DFT results

r²SCAN+rVV10 run on tetragonal KNaMg₂H₂F₄(110) surface in No. 123 finished: surface energy = 0.62 J/m²